Computed values

r2SCAN meta-GGA gives an In atom (neighbours O at 2.06, 2.12, 2.15, 2.19 and 2.38 Å; nearest metal Ga at 3.06 Å; 5.17 Å from the defect) at an O vacancy (charge +1; the missing O was bonded to 2 In, 1 Ga and 1 Zn; nearest metals In at 2.1 Å, In at 2.2 Å, Ga at 2.4 Å, Zn at 2.5 Å and In at 3.2 Å) in glassy InGaZnO<sub>4</sub> (remark: not checked against measurements; a learned potential made the glass; this method's Ga and In couplings were 30 to 70% too small in two measured radicals; the isotropic part lacks core polarization; this form is never the stable one in HSE06) an a<sub>iso</sub>(¹¹⁵In) of 63.5 MHz, a ¹¹⁵In HFCC (smallest-magnitude principal component) of 62.0 MHz, an A<sub>mid</sub>(¹¹⁵In) (hyperfine principal value of intermediate magnitude) of 62.2 MHz and a principal hyperfine parameter A<sub>ii</sub> of ¹¹⁵In (largest in magnitude) of 66.4 MHz.
PBEsol (partly with r²SCAN force constants) + T-matrix and Boltzmann transport predicts that Ga-site Cr in β-Ga<sub>2</sub>O<sub>3</sub> (octahedral Ga site, neutral, 3 unpaired electrons, 1e20 defects/cm³) (remark: the same calculation in r2SCAN missed its lab check; leaves out scattering by the defect's spin or reorientation; the longest shear waves are probably too slow) has an average inverse relaxation time for phonon-defect scattering at 1 THz of 0.040 ns⁻¹.
CCSD(T)//ωB97X-D3(BJ) predicts that dissociative ionization of gaseous HCN into CH + N⁺ + 2 e⁻ by electron impact (parent molecule: hydrogen cyanide) has a 0 K thermochemical threshold energy of 24.01 eV.
PBE0-D3(BJ)//ωB97X-D3(BJ) predicts that the gas-phase dissociative electron attachment e⁻ + Ir(SiH3)(CO) → Ir(CO)⁻ + SiH3 (remark: not checked against measurements) has a 0 K thermochemical threshold energy of 1.63 eV.
HSE06 hybrid DFT gives near-interfacial nitrogen vacancy in the Al<sub>2</sub>O<sub>3</sub>/GaN(0001) system (1.5 Å into the GaN from interface 1, the Ga face, (0001), of GaN against Al2O3, at a site bonded to 4 Ga) (remark: one site in one model; one charge is only metastable; not converged with the cell's size; this method missed its lab check; includes rebonding) a configuration-coordinate difference ΔQ between the -1 and -3 charge states of 10.9 amu^½ Å.
r²SCAN+rVV10 gives the etch step (*N)2SiF2 + HF(g) → (*N)SiF3 + *NH (HF breaking the Si-N back bond; once the site has reacted with 1 HF; the site also has a dative bond to *NH) on a-Si<sub>3</sub>N<sub>4</sub> (NH<sub>2</sub> areal density = 4.3 nm⁻², NH areal density = 4.3 nm⁻²) (at the Si that starts bonded to F at 1.64, F at 1.68, N at 1.86, N at 1.96 and N at 1.97 Å, whose 1.86 Å bond breaks, 1.16 nm² cell) (remark: its edge-sharing tetrahedra may be unusually reactive; one patch of a glass that a learned potential made; one site of one small amorphous model; the surface is metastable, as it has a lower form) a computed HOMO–LUMO gap of the thin slab after the step (including surface states, any gaseous product removed) of 4.18 eV.
DFT (PBEsol) predicts that Mg2Ni3P in R-3m (r2SCAN structure) has a ⟨v<sub>F</sub>⟩ of 5.14 ×10⁵ m/s.
PBEsol on HSE06 geometries gives a pair made of Al-site Si and an Al vacancy in alpha-Al<sub>2</sub>O<sub>3</sub> in R-3c, #167 (charge 0, spin 1, about C1 symmetry, nucleus: Si with 6 O at 1.75 to 1.88 Å, part of the defect, 3.8 Å from the atom with the most spin) (remark: the isotropic part lacks core polarization) a ²⁹Si a<sub>iso</sub> of 0.99 MHz and an anisotropic ²⁹Si hyperfine constant b (A∥ = a + 2b) of -0.14 MHz.